DFT results

crystal	space group	case	functional	remark	E_vac − E_VBM [eV]
Sb4S3Te3	Cm, #8	atomically thin sheet, 2-layer	r2SCAN	doubtful	5.73
MgHgZnTe3	P3m1	(11-20) surface, 9.0 Å film	PBEsol	-	5.33